- O8Ru3 (R3, No. 146): r2SCAN mean atomic volume 11 A^3/atom
- AlFe4GeSi3 (P4mm, No. 99): r2SCAN calculated band-gap energy 0.0 eV
- I3La2N (Cmme, No. 67): vdW-DF-cx crystallographic density Dx 5.52 g/cm3, formation energy ΔEcp relative to the most competing phases 34 meV/atom
- Y4InN5 (I4/m): r2SCAN ΔEf -1.5 eV/atom
- BiCrFe2O6 (R3, No. 146): r²SCAN+U ΔEf -1.7 eV/atom
- Cd3Pr2Sb4 (P-3m1, No. 164): r²SCAN+rVV10 (remark: 4f moments left out) net magnetization 0.0 μB/atom
- Sr3SiO5 (strontium oxyorthosilicate) (P4/ncc, No. 130), (111)-oriented surface: r2SCAN specific surface energy 1.1 J m⁻²
- CoFe2Mn2 (R-3m, No. 166), (20-25)-oriented surface: r2SCAN specific surface energy 1.9 J m⁻²
- Cu5Si2 (P2_1/m, No. 11): r2SCAN crystallographic density Dx 7.18 g/cm3, formation energy ΔEcp relative to the most competing phases 58 meV/atom, E_coh 4.13 eV/atom, density of states at the Fermi energy 0.26 per eV per atom
- cubic trisilicon tetranitride, (100)-oriented surface: r2SCAN specific surface energy 2.7 J m⁻² [experiment: Si3N4 (phase not stated): mean surface energy = 1.8 J/m² (powder, clean, not oxidised)]
- Bi2Ca (Cmcm, No. 63): r²SCAN+rVV10 net magnetization 0.0 μB/atom
- NiGe3 (P21): r2SCAN crystallographic density Dx 6.38 g/cm3, formation energy ΔEcp relative to the most competing phases 60 meV/atom, E_coh 4.14 eV/atom, density of states at the Fermi energy 0.21 per eV per atom
- CoS6TiW2 (Pbcm, No. 57): r²SCAN+rVV10 largest atom-resolved magnetic moment 1.89 μB, saturation magnetization 0.00 T, absolute spin polarisation at the Fermi level 9 %, magnetic energy difference ΔE = E_other − EFM (lowest-energy other order) -75 meV per magnetic atom
- Ba3Fe3O6(AsO4) (P213): r²SCAN+U, by a search for non-collinear orders M_tot (noncollinear) 0.00 μB per formula unit
- MoO3Sc (R3c, No. 161), (11-20)-oriented surface: r²SCAN+U specific surface energy 1.8 J m⁻²
- LaO2Zr (P-3m1, No. 164): r2SCAN ΔEf -2.8 eV/atom
- CoMn3Ni4 (C2/m, No. 12): r2SCAN modulus of elasticity in shear 61 GPa, elastic modulus (E) 161 GPa
- MoN6W2 (I4_1/amd, No. 141): r2SCAN calculated band-gap energy 0.7 eV
- Ni2O5ZnZr (P3, No. 143): r²SCAN+U net magnetization 0.0 μB/atom
- GaO3Tl (R-3, No. 148): HSE06 calculated smallest valence-to-conduction band separation at the same k-point 1.77 eV
- Li3LaGa2 (C2/m): r2SCAN ΔEf -0.4 eV/atom
- AuMoN (P-31m, No. 162): r2SCAN mean atomic volume 13 A^3/atom
- CuZn3O3 (Cm): r2SCAN net magnetization 0.0 μB/atom
- CuSnTi2 (Ama2, No. 40): r2SCAN ΔEf -0.2 eV/atom
- N4NbNiTa2 (Pnnm, No. 58): r2SCAN (remark: the magnetic order is undecided) largest atom-resolved magnetic moment 1.33 μB, saturation magnetization 0.00 T, absolute spin polarisation at the Fermi level 0.00 %, magnetic energy difference ΔE = E_other − EFM (lowest-energy other order) 0.0 meV per magnetic atom
- Co2MnSi (Imm2), (010) surface: r2SCAN specific surface energy 1.9 J m⁻²
- FeMgNiSe4Sn (P2_1/m, No. 11): r²SCAN+rVV10 mean atomic volume 22 A^3/atom
- GdMnO6RhSr (P2_1, No. 4): r²SCAN+U crystallographic density Dx 7.19 g/cm3, formation energy ΔEcp relative to the most competing phases 32 meV/atom
- Mg4O5Sn (P2_1/c, No. 14): r²SCAN+rVV10 net magnetization 0.0 μB/atom
- CCr5Ge3 (P6_3/mcm, No. 193): r2SCAN crystallographic density Dx 6.94 g/cm3, E_coh 4.04 eV/atom, density of states at the Fermi energy 0.595 per eV per atom
- CMn4V4 (P4/mmm, No. 123): r2SCAN mean atomic volume 12 A^3/atom
- Co3Cu5 (P4/mmm, No. 123): PBEsol ΔEf 0.1 eV/atom